DFT results

## CsK2PdF5 [P4/mbm], electrons
HSE06 + spin-orbit coupling results
remark: The electrons are so heavy that they may hop rather than move in bands, which the calculation assumes
Seebeck coefficient at 300 K and a carrier concentration of 1e+18 cm⁻³: -807 uV/K
Seebeck coefficient at 300 K and a carrier concentration of 1e+19 cm⁻³: -608 uV/K
Seebeck coefficient at 300 K and a carrier concentration of 1e+20 cm⁻³: -409 uV/K
Seebeck coefficient at 300 K and a carrier concentration of 1e+21 cm⁻³: -204 uV/K

## BaAg2SiTeSe3 [P1]
r2SCAN+rVV10 and r2SCAN results
max. longitudinal piezo coefficient e: 0.31 C/m²
highest longitudinal piezoelectric charge constant d: 8.6 pC/N
maximum shear piezoelectric response d$_{shear}$: 16.9 pC/N
unsigned hydrostatic piezo coefficient d$_{h}$: 5.3 pC/N
longitudinal g$_{max}$: 68.4 mV m/N
largest electromechanical coupling k_t²: 1.5 %